DFT results

formula & space group & method & formation enthalpy [eV per atom] \\
\hline
rhombohedral nickel cyanamide & R3̄m, rhombohedral & r2SCAN & 0.04 \\
monoclinic KCuMnO₄ & P2₁/m, monoclinic & r²SCAN+U & -1.49 \\
stibivanite (VSb₂O₅) & C2/c, monoclinic & r²SCAN+U+rVV10 & -1.85 \\
orthorhombic CsYZnF₆ & Imma, orthorhombic & r2SCAN & -3.49 \\